First-principles data

r2SCAN+rVV10 predicts that lanthanum bismuth oxide (LaBi5O9) (Cm, #8) has an E_form of -1.70 eV per atom.
DFT (r2SCAN) predicts that sodium tetrafluoroaluminate (Cmcm, #63) has an E_form of -3.61 eV per atom.
r2SCAN+rVV10 predicts that zinc palladium fluoride (ZnPdF6) (R-3, #148) has an E_form of -1.93 eV per atom.
DFT (r2SCAN) gives NiGeS (Pca2_1, #29) an E_form of -0.41 eV per atom.
r2SCAN+rVV10 gives cesium lithium fluoride (CsLiF2) (C2/c, #15) an E_form of -3.06 eV per atom.
DFT (r2SCAN) gives barium yttrium platinum oxide (BaY2PtO5) (P4/mbm, #127) an E_form of -2.96 eV per atom.
DFT (r2SCAN) predicts that CaCu5-type YFe5 (P6/mmm, #191) has an E_form of 0.01 eV per atom.
DFT (r2SCAN) predicts that TaO(PO4) (P4/n) has an E_form of -2.79 eV per atom.
HSE06+D3 gives α-GeSe (Pnma) an E_form of -0.27 eV per atom. In experiments on it, the formation enthalpy is -0.261 eV/atom (298.15 K, fluorine combustion calorimetry).
r2SCAN+rVV10 gives copper aluminum sulfide (CuAl2S4) (Fd-3m, #227) an E_form of -0.98 eV per atom.
r2SCAN+rVV10 predicts that potassium dithionate (P321, #150) has an E_form of -1.81 eV per atom. In the lab, it shows a formation enthalpy of -418.62 kcal/mol (298 K).
DFT (r2SCAN) gives thulium iridium boride (Tm2Ir9B6) (P6/mmm, #191) an E_form of -0.66 eV per atom.
DFT (r2SCAN) predicts that inverse Heusler Fe2NiAl has an E_form of -0.29 eV per atom.
DFT-PBEsol predicts that scandium cobalt germanide (Sc3Co2Ge3) (Cmcm, #63) has an E_form of -0.81 eV per atom.
r2SCAN+rVV10 gives LaGeSe3 (P21/c) an E_form of -1.34 eV per atom.
r2SCAN+rVV10 gives sulvanite-type Cu3TaSe4 (P-43m) an E_form of -0.57 eV per atom.